Crystal  Functional  Minimum Al–Al separation [angstrom]
Σ3 asymmetric tilt grain boundary in face-centred cubic aluminum that joins an (11 11 -1) plane to an (115) plane about the [1-10] tilt axis  r²SCAN  2.73